Li7O3 (space group R-3m) by r²SCAN → mass per unit volume 1.76 g cm⁻³, energy above the convex hull of competing phases 98 meV atom⁻¹, cohesive energy of the solid 3.64 eV/atom, N(E_F) 0.04 per eV per atom
NaCl-type AgI, type: zinc blende by the RPA on a second structure type (on r2SCAN's orbitals) → zinc-blende relative energy ΔE_ZB (RPA) -36 meV atom⁻¹, absolute value of the energy difference with respect to the sphalerite-type structure in the random-phase approximation 36 meV atom⁻¹
hexagonal HfCuO3 (space group P6_3cm) by r2SCAN+U → E_form -2.6 eV/atom
tetragonal Al3FeN4 (space group P-42m) by r²SCAN → cell volume per atom 11 A^3/atom
monoclinic AuFeZnSe3 (space group P2_1) by r2SCAN+rVV10 → mass per unit volume 6.80 g cm⁻³, energy above the convex hull of competing phases 53 meV atom⁻¹, cohesive energy of the solid 3.48 eV/atom, N(E_F) 0.18 per eV per atom
monoclinic W3C2 (space group Pm) by r²SCAN → E_form -0.1 eV/atom
Ru2AgGe (space group P1) by r²SCAN → cell volume per atom 15 A^3/atom
Ti2Mn3Al (space group P63/mmc), (11-22) surface by r²SCAN → workfunction 4.0 eV
rhombohedral Mo3Fe4O15 (space group R3) by r2SCAN+U → bulk modulus B_0 52 GPa
monoclinic Pt3CaP2F2 (space group C2/m) by r²SCAN → mass per unit volume 9.47 g cm⁻³, energy above the convex hull of competing phases 96 meV atom⁻¹, cohesive energy of the solid 5.30 eV/atom, N(E_F) 0.21 per eV per atom
α-B2O3 (space group P3_121) by r²SCAN → bulk modulus B_0 52 GPa [measured: B2O3 (amorphous): bulk modulus 12.1 GPa (293 K)]
In3O4 (space group R-3m) by r²SCAN → total magnetic moment per atom 0.0 μ_B/atom
orthorhombic MoLaN3 (space group Pna2_1) by r²SCAN → cell volume per atom 14 A^3/atom
orthorhombic AgCsI2 (space group Cmc2_1) by r²SCAN → E_form -1.1 eV/atom
trigonal Sr2BaO3 (space group P-3m1) by r²SCAN → bulk modulus B_0 86 GPa
orthorhombic Sc2PdO4 (space group Cmce) by r²SCAN → total magnetic moment per atom 0.0 μ_B/atom
Ag2CrSi (space group P4mm), no spin by r²SCAN → E_form 0.0 eV/atom
orthorhombic PdYAs (space group Pnma) by r2SCAN+rVV10 → bulk modulus B_0 120 GPa
rhombohedral SnMgSb2 (space group R3m) by r2SCAN+rVV10 → cell volume per atom 34 A^3/atom
monoclinic V3CsSe3 (space group P2_1/m) by r2SCAN+rVV10 (remark: the magnetic order is undecided) → largest local moment 1.50 μ_B, magnetic polarization J 0.00 T, absolute DOS spin polarization at E_F 0.00 %
cubic CsI by an optimally tuned hybrid (PBE-based) → tuned fraction of short-range exact exchange 49.9 %, WF spread Ω for the orbital used to tune the hybrid 2.83 Å²
monoclinic AlCoNa2O4 (space group Pc) by r²SCAN → total magnetic moment per atom 0.0 μ_B/atom
monoclinic Ta11Te4 (space group P2/m), no spin by r²SCAN → cell volume per atom 24 A^3/atom
tetragonal MnSi (space group P4/mmm) by r²SCAN → largest local moment 2.54 μ_B, magnetic polarization J 0.00 T, absolute DOS spin polarization at E_F 0.00 %, energy gain of the FM state over the most stable alternative spin configuration -79 meV per magnetic atom [measured: MnSi (P213): saturation magnetisation 0.188 T (field-induced saturation, low temperature); MnSi (cubic B20, P213): ordered moment 0.4 μB (for Mn, helimagnetic ordered state)]
monoclinic Mg2Si2AsP3 (space group C2), (1 1 -1) slab by r²SCAN → γ_surf 0.9 J m-2
orthorhombic SnZnCs2 (space group Cmcm), start: r²SCAN by GW (G0W0@r2SCAN) → theoretical bandgap energy 1.3 eV
ThVO4 (space group I41/a) by HSE → E_form -3.3 eV/atom
cubic Ta3ScN6 (space group F-43m) by r²SCAN → cell volume per atom 12 A^3/atom
CoSn2Bi3 (space group P4bm), no spin by r2SCAN+rVV10 → theoretical bandgap energy 0.0 eV
tetragonal Fe23O32 (space group P-4m2) by r2SCAN+U → E_form -1.6 eV/atom
triclinic Ni4Li10GeO11 (space group P-1) by r2SCAN+U → bulk modulus B_0 105 GPa
CoFe3In3SnO12 (space group R3) by r2SCAN+U → E_form -1.8 eV/atom